Formula & Symmetry & System & Method & Remark & Result \\
\hline
the gas-phase dissociative electron attachment e⁻ + FeO → Fe⁻ + O & - & - & PBE0-D3(BJ)//ωB97X-D3(BJ) & not checked against measurements & thermochemical threshold energy at 0 K 3.90 eV \\
Σ41 (338)[1-10] symmetric tilt grain boundary in bcc W & - & - & r2SCAN meta-GGA & not checked against measurements & work of separation 5.44 J/m² \\
1T-HfS$_{2}$ & - & La$_{Hf}$ defect & DD-RSH-CAM & this charge state isn't settled & distance from the La atom to its nearest neighbour, S (charge +3) 2.68 Å; displacement of the La atom from the lattice site (charge +3) 2.42 Å; distance from the La atom to its nearest neighbour, S (charge -1) 2.69 Å; displacement of the La atom from the lattice site (charge -1) 0.62 Å \\
O_i defect in amorphous In-Ga-Zn oxide, cation ratio In:Ga:Zn = 1:3:6 & - & at a site where it rests at charge 0 as a peroxide ion, with O bonded to Ga at 2.25 Å, In at 2.27 Å, and O bonded to Ga at 1.92 Å, Zn at 2.03 Å, Zn at 2.27 Å & HSE06 hybrid DFT & a learned potential made the glass; not checked against measurements, and a related check on crystals missed; the RPA puts such levels lower in energy; one site in one model & transition level below conduction band (0/-2) 0.93 eV \\
gaseous InH2(PH3)⁺ & - & singlet, cation of: dihydrido(phosphine)indium & ωB97X-D3(BJ) & - & zero-point energy 1.077 eV; highest harmonic wavenumber 2554 cm-1 \\
a-InGaZnO$_{4}$ cooled at a rate of 270 × 10¹² K/s & - & O atom (bonded to 2 In and 1 Ga; 3.19 Å from the defect) at an O vacancy (charge +2; the missing O was bonded to 2 In, 1 Ga and 1 Zn; nearest metals In at 2.3 Å, Zn at 2.5 Å, In at 3.0 Å, Ga at 3.3 Å and Ga at 3.4 Å) & r2SCAN meta-GGA & such values missed their lab check; a learned potential made the glass; includes a lasting rearrangement of the glass & quadrupole coupling C_Q of ¹⁷O 5.95 MHz; field-gradient asymmetry η 0.31 \\
the gas-phase reaction Si(CH3)3(NHSi(CH3)3) + SiH(OSiH3)3 → SiH(CH3)3 + Si(CH3)3(NHSi(OSiH3)3) & - & second reactant: a molecular model of a hydride; surface modeled: silica & transition-state theory with Eckart tunneling on PW6B95-D3(BJ)//ωB97X-D3(BJ) & not checked against measurements & log10 of the rate constant in cm³ molecule⁻¹ s⁻¹ (100 °C, high-pressure limit) -34.7; log10 of the rate constant in cm³ molecule⁻¹ s⁻¹ (200 °C, high-pressure limit) -31.1; log10 of the rate constant in cm³ molecule⁻¹ s⁻¹ (300 °C, high-pressure limit) -28.8; log10 of the rate constant in cm³ molecule⁻¹ s⁻¹ (400 °C, high-pressure limit) -27.1 \\
CH$_{3}$CH* + O* → CH$_{2}$CH* + OH* on Ru(10$\bar{1}$5) & - & - & harmonic transition-state theory on rev-vdW-DF2 & this method missed its lab check on barriers & log10 of the forward rate constant in s⁻¹ (200 °C, per site at unit coverages) -2.8; log10 of the forward rate constant in s⁻¹ (300 °C, per site at unit coverages) -0.2; log10 of the forward rate constant in s⁻¹ (400 °C, per site at unit coverages) 1.6; log10 of the backward rate constant in s⁻¹ (300 °C, per site at unit coverages) -0.4 \\
hexagonal SiC & P6$_{3}$mc & N_C at an a-type edge threading dislocation, 4H crystal, dislocation running along [0001], b = 1/3⟨11-20⟩, plane of glide (1$\bar{1}$00), energetically preferred core of those found, line coverage of one defect per 10.1 Å & r2SCAN meta-GGA & this method missed its lab check in Si; may not be converged with the cell's size; a better reconstructed core would probably bind less & binding energy to the dislocation (positive if they attract, Fermi level at mid-gap, charge -1 at the core and +1 in the bulk) 2.36 eV; binding energy to the dislocation (positive if they attract, charge +1) 1.65 eV \\
cubic AlSb & F$\bar{4}$3m & γ-line for a rigid shift of 1/2[1$\bar{1}$0] on the (111) plane, shuffle set, free-hole concentration of 2×10²⁰ cm⁻³ & r2SCAN meta-GGA & not checked against measurements & unstable stacking fault energy (also relaxed sideways) 922 mJ/m²; fraction of the slip at the energy's maximum (also relaxed sideways) 0.5 \\
gas-phase reaction TiCp(OMe)3 + H2O → TiCp(OH)(OMe)2 + MeOH & - & - & CCSD(T)//PBE0-D3(BJ) & not checked against measurements; the barrier from the reactants' complex may be much higher & activation enthalpy at 298 K (one step, from separated reactants) 24.5 kJ/mol \\
CH$_{3}$C(O)OOH + GeHF$_{2}$(SiH$_{3}$) → CH$_{3}$COOH + GeHF$_{2}$(OSiH$_{3}$) (in water) & - & 1 M in pure H2O, no dissociation, no explicit solvent waters & LC-ωPBE-D3(BJ)/SMD//B3LYP-D4 & checked against only a few measurements & Gibbs energy of reaction at 25 °C -441.3 kJ/mol \\
a-Al$_{2}$O$_{3}$ with a surface OH coverage of 7.2 per nm² & - & reaction O-H* + SiMe3Cl → O-SiMe3* + HCl (SiMe3Cl = chlorotrimethylsilane), 1.11 nm² of surface per supercell & r²SCAN+rVV10 & this method missed its lab check on barriers; a lower path may exist; one patch of a glass that a learned potential made; other bonds change too; the slab has a lower form & activation barrier (from the adsorbed state) 0.38 eV; transition-state energy (relative to the separated reactants) -0.32 eV; largest barrier from a minimum on the path itself 0.70 eV \\
dissociative electron attachment to gas-phase NiO(OH) yielding Ni(OH)⁻ + O & - & - & PBE0-D3(BJ)//ωB97X-D3(BJ) & not checked against measurements; a ground state's spin is unsure & thermochemical threshold energy at 0 K 2.76 eV \\
surface reaction Rh(CH$_{2}$CHCH$_{2}$)$_{3}$(ads) → Rh(CH$_{2}$CHCH$_{2}$)$_{2}$(ads) + CH$_{2}$CHCH$_{2}$(ads) on NH-covered Rh(111) (5.7 NH per nm²) & - & slab area 1.57 × 10⁻¹⁴ cm² per cell & harmonic transition-state theory on r²SCAN+rVV10//rev-vdW-DF2 & the same calculation in rev-vdW-DF2 missed its lab check on clean surfaces' barriers; any barrier to entering the layer is left out; no saddle, and the path may rise further; the slab's lower magnetic state isn't used; may be too fast, as any rise to the separated fragments isn't counted & log10 of the reaction probability per collision from the gas (300 °C, if the layer doesn't block it) -2.5 \\
supported Ti_6 cluster on a graphene sheet & - & lowest in energy among the heaped or upright isomers & r²SCAN+rVV10 & - & shortest Ti-Ti distance within the cluster 2.32 Å; shortest distance to a surface C atom 2.33 Å; net Bader charge on the cluster 2.58 e; net Hirshfeld spin moment on the cluster 5.8 μB; adhesion energy against the free cluster frozen in this shape (positive if bound) 5.03 eV \\
amorphous 5:1:3 indium-gallium-zinc oxide & - & O atom (bonded to 3 In and 1 Zn; 3.34 Å from the defect) at an O vacancy (charge 0; the missing O was bonded to 2 In and 1 Zn; nearest metals In at 1.4 Å, In at 2.1 Å, Zn at 2.2 Å, In at 3.2 Å and Zn at 3.3 Å) & LAK on r²SCAN geometries & such values missed their lab check; a learned potential made the glass & quadrupole coupling C_Q of ¹⁷O 3.06 MHz \\
gaseous Ta(NMe2)2⁺ & - & singlet, cation of: bis(dimethylamido)tantalum & r²SCAN-D4//ωB97X-D3(BJ) & a ground state's spin is unsure & electronic energy of the triplet relative to the singlet -0.04 eV \\
B19 PtMo & - & - & LAK & not checked against measurements & Fermi surface area summed over both spins 28.7 Å⁻²; mean Fermi velocity 6.06 ×10⁵ m/s; density of states at the Fermi level 0.524 states/(eV atom) \\
the aqueous conversion of [ZrF2(H2O)6]²⁺ (dodecahedral, singlet) to [ZrF2(H2O)5]²⁺ (capped trigonal prismatic, singlet) & - & balanced by liquid water & LC-ωPBE-D3(BJ)/SMD//B3LYP-D4 with no outer waters & not checked against measurements & standard Gibbs energy change at 25 °C -1.4 kJ/mol \\
S at the Σ5 (310)[001] symmetric tilt grain boundary in fcc Cu & - & substituting for Cu 1.6 Å from the boundary plane, one solute atom per 0.81 nm² & r2SCAN meta-GGA & this method missed its lab check & segregation energy from a substitutional site in bulk Cu (negative if bound) -0.43 eV \\
non-crystalline In-Ga oxide of metal composition In:Ga = 2:1 & - & O atom (bonded to 2 In and 2 Ga; 3.62 Å from the defect) at interstitial H (charge -1; as a hydroxyl; nearest metals In at 2.4 Å, In at 2.6 Å, In at 2.7 Å, In at 2.8 Å and Ga at 3.1 Å) & LAK on r²SCAN geometries & such values missed their lab check; a learned potential made the glass; metals trap two of the electrons, and in HSE06 such forms are almost never as stable as charge +1 & quadrupole coupling C_Q of ¹⁷O -2.11 MHz \\
amorphous In-Ga-Zn oxide (In:Ga:Zn = 1:1:2) & - & Zn atom (bonded to 4 O; 2.50 Å from the defect) at interstitial H (charge +1; as a hydroxyl; nearest metals Zn at 2.5 Å, Zn at 2.6 Å, In at 2.7 Å, In at 2.8 Å and Ga at 2.9 Å) & r2SCAN meta-GGA & not checked against measurements; a learned potential made the glass; includes a lasting rearrangement of the glass; without the cell's charged background, about 0.2 eV higher per unit of positive charge; with the core hole its sign may differ & initial-state Zn 1s binding-energy shift (relative to its element's mean in the defect-free film) 0.36 eV; initial-state Zn 1s binding-energy shift (relative to the same atom without the defect) 0.17 eV \\
HfF4(100) & - & reaction Hf* + 4 F* + 3 Hhfac(g) → Hf vacancy + HfF(hfac)3(g) + 3 HF(g) at a top Hf atom (originally bonded to 6 F), 1.52 nm² cell & r²SCAN+rVV10 & this method missed its lab check on which materials etch & overall reaction energy per atom removed 3.04 eV \\
clean (110) surface of molybdenum & - & Xe atom (bonded to Mo of the surface) of reacted XeF2 (split into Xe (on Mo) and 2 × F (on Mo)), 0.89 nm⁻² coverage & r²SCAN on r²SCAN+rVV10 geometries & other products may be lower & Bader charge of Xe (ground state) 0.02 e; Bader charge of Xe (with the core hole, counting its charge) 0.78 e; adsorbate's gain of Bader electrons with the core hole (which overstates the charge transfer) 0.30 \\
antipolar Pbca Hf$_{0.5}$Zr$_{0.5}$O$_{2}$ co-doped with 6.25% Ga on the cation sublattice and 3.12% F on the anion sublattice & - & unstressed, disorder represented by a single Hf$_{15}$Zr$_{15}$Ga$_{2}$O$_{62}$F$_{2}$ quasirandom cell & r²SCAN+rVV10 & - & effective coordination number of O 3.4; mean bond length of O 2.129 Å; effective coordination number of F 2.5; mean bond length of F 2.185 Å \\
bare RuAl(110) & - & C atom (bonded to H, 2 C and Co; one of 5 alike) of intact adsorbed CoCp(CO)2, coverage 1.00 per nm² & PBEsol ΔSCF on r²SCAN+rVV10 geometries & its lab check passed, but had no case like this & core-level C 1s binding energy (from the Fermi level, calibrated to one measured line) 284.54 eV \\
reaction intermediate for Si–O bond cleavage by OH⁻ in the SiO$_{2}$ cluster model Si(OH)$_{2}$F-OSi(OH)$_{3}$ in aqueous solution & - & 1 further explicit water, etchant at 1 mol/L, associative path; at this point: adduct & ωB97M-V/SMD//B3LYP-D4 & - & Si-O Wiberg bond order (bond to the leaving group) 0.55; intrinsic atomic orbital charge on the central Si 1.91 e; intrinsic atomic orbital charge on the leaving O -1.05 e \\
w-CoO(0001) with a bridging OH density of 5.7 × 10¹⁴ cm⁻² (Co native oxide model) & - & reaction MoCl5 → MoCl5* (between the inhibitors) at a full inhibitor layer of aniline (bound by aniline + OH* → C6H6N* + H2O; 3.6 per nm²), 1.40 nm² of surface per supercell & r²SCAN+rVV10 & not checked against measurements; its electronic state is in doubt; the top may be a constrained point on the way into the layer & transition-state energy (relative to the separated reactants) -1.36 eV \\
CH$_{3}$CH$_{2}$CH* -> CH$_{3}$CH$_{2}$C* + H* on δ-Ni$_{2}$Si(100) with Ni termination, in the b < a < c setting & - & - & optB88-vdW//rev-vdW-DF2 & the same calculation in rev-vdW-DF2 missed its lab check & activation barrier from the adsorbed reactant 0.80 eV \\
the gas-phase dissociative electron attachment e⁻ + HfCl3(NEtMe) → HfCl2(NEtMe)⁻ + Cl & - & - & ωB97M-V//ωB97X-D3(BJ) & not checked against measurements & thermochemical threshold energy at 0 K 4.51 eV \\
free pair of neutral carbon and iron atoms & - & unrestricted formalism, lowest electronic state obtained & scalar-relativistic r²SCAN & - & expectation value of S² (0.8 Å apart) 0.00; expectation value of S² (0.9 Å apart) 2.00; expectation value of S² (1 Å apart) 2.00; expectation value of S² (1.1 Å apart) 2.01; expectation value of S² (1.2 Å apart) 2.01; expectation value of S² (1.3 Å apart) 2.03 \\